DFT results

[r²SCAN with HSE06 band edges] diamond cubic Si [Fd-3m], Ni on Si's site, in the growth that favours it most, with chemical potentials relative to the elements of -1.05 eV for Ni and 0 eV for Si (remark: not checked against measurements): formation energy at the VBM for charge state 0 = 2.85 eV, formation energy at the VBM for charge state -1 = 3.58 eV, formation energy at the VBM for charge state -2 = 4.86 eV, formation energy with the Fermi level at midgap = 2.85 eV
[r²SCAN with HSE06 band edges] ferroelectric lithium metatantalate, Hf on the Li site (Hf_Li), under the most favourable growth conditions for the dopant, Δμ_Hf = -2.6 eV and Δμ_Li = -1.49 eV relative to the elemental phases (remark: not checked against measurements): formation energy at the VBM for charge state +3 = -11.73 eV, formation energy with the Fermi level at midgap = -3.57 eV
[r²SCAN with HSE06 band edges] tetragonal barium titanium oxide [No. 99], F at an interstitial site (Fᵢ), growth conditions chosen to minimise the dopant's formation energy, F chemical potential -3.38 eV referenced to the element (remark: the perfect host is probably unstable at 0 K; a lower state may be missing; the guest may have taken a host atom's site; not checked against measurements): formation energy at the VBM for charge state +2 = 0.38 eV
[r²SCAN with HSE06 band edges] C-type yttrium(III) oxide, P on the O site (P_O), under the most favourable growth conditions for the dopant, Δμ_P = -0.07 eV and Δμ_O = -4.01 eV relative to the elemental phases (remark: not checked against measurements): formation energy at the VBM for charge state +2 = -1.92 eV, formation energy at the VBM for charge state +1 = 0.01 eV, formation energy at the VBM for charge state 0 = 3.60 eV, formation energy at the VBM for charge state -1 = 6.83 eV, formation energy with the Fermi level at midgap = 2.84 eV
[r²SCAN+rVV10 with HSE06 band edges] In₃AlAs₄ [No. 215], Zr on the Al site (Zr_Al), alloy with ordered site occupancies, growth conditions best suited to forming the defect, μ_Zr − μ_Zr(elemental) = -2 eV, μ_Al − μ_Al(elemental) = -0.49 eV (remark: not checked against measurements): formation energy at the VBM for charge state +1 = 0.97 eV, formation energy with the Fermi level at midgap = 1.49 eV
[r²SCAN with HSE06 band edges] α-quartz silicon dioxide, Fe on the Si site (Fe_Si), under the most favourable growth conditions for the dopant, Δμ_Fe = -2.59 eV and Δμ_Si = -6.86 eV relative to the elemental phases (remark: not checked against measurements): formation energy at the VBM for charge state +2 = 1.15 eV, formation energy at the VBM for charge state +1 = 0.97 eV, formation energy at the VBM for charge state 0 = 2.15 eV, formation energy at the VBM for charge state -1 = 5.07 eV, formation energy with the Fermi level at midgap = 1.17 eV
[r²SCAN+rVV10 with HSE06 band edges] zinc blende indium(III) phosphide [No. 216], Ru at an interstitial site (Ruᵢ), growth conditions chosen to minimise the dopant's formation energy, Ru chemical potential -0.78 eV referenced to the element (remark: a lower state may be missing; not checked against measurements): formation energy at the VBM for charge state +2 = 2.88 eV, formation energy at the VBM for charge state +1 = 3.10 eV, formation energy at the VBM for charge state 0 = 3.92 eV, formation energy at the VBM for charge state -1 = 5.53 eV, formation energy at the VBM for charge state -2 = 7.52 eV, formation energy with the Fermi level at midgap = 3.80 eV
[r²SCAN+rVV10 with HSE06 band edges] wurtzite CdSe [P63mc], Zn on Cd's site, in the growth that favours it most, with chemical potentials relative to the elements of -0.2 eV for Zn and 0 eV for Cd (remark: not checked against measurements): formation energy at the VBM for charge state +2 = 1.02 eV, formation energy at the VBM for charge state 0 = 0.10 eV, formation energy with the Fermi level at midgap = 0.10 eV